Computed values

Crystal; System; Functional; Remark; Result
thermal ALD of ZrAl3 on Al-terminated D023-ZrAl3(110) from ZrBr4, then AlCl3, then H2; doses: 10 Pa for 2 s then 100 Pa for 10 s then 100 Pa for 10 s, with 5 s purges; a mean-field microkinetic model on optB88-vdW//rev-vdW-DF2 (worse than guessing on published processes); "this model missed its lab check; no growth of ZrAl3, with solid ZrCl2 favoured; that may be false, as this functional puts deposition too far uphill"; "net Al atom uptake per ALD cycle at 200 °C 0.00 atoms/nm²; net Zr atom uptake per ALD cycle at 200 °C 0.00 atoms/nm²"
thermal ALD of CuAl on Al/Cu-terminated η2-CuAl(001) (axes b < c < a) from [Cu(Me-amd)]2, then AlCl3, then H2; doses: 10 Pa for 2 s then 100 Pa for 10 s then 100 Pa for 10 s, with 5 s purges, Me-amd: N,N'-dimethylacetamidinate; a mean-field microkinetic model on RPBE//rev-vdW-DF2 (worse than guessing on published processes); "this model missed its lab check; growth from the precursor alone may be false; the precursor already loosens a ligand as it lands; the model has no sink for the precursor's carbon, so any that stays limits growth; saturation is unsure, as dense layers rebuild the surface; no growth of CuAl; that may be false, as this functional puts deposition too far uphill"; "net Al atom uptake per ALD cycle at 100 °C 0.00 atoms/nm²; net Cu atom uptake per ALD cycle at 100 °C 0.00 atoms/nm²"